Simulation summary

We ran r2SCAN on the (110) surface plane of Rb16Hg7MnF32 in No. 123 and found that its surface energy σ is 0.25 J/m2.
We ran r2SCAN+D4 on the (01-13) surface of HfSeS in P3m1 and found that its surface energy σ is 0.44 J/m2.
We ran r2SCAN+rVV10 on the (0001) surface plane of RbYSe2 in No. 166 (remark: may be polar) and found that its surface energy σ is 1.23 J/m2.
We ran r2SCAN on the (112) surface of NaLi6Au5 in Immm and found that its surface energy σ is 0.59 J/m2.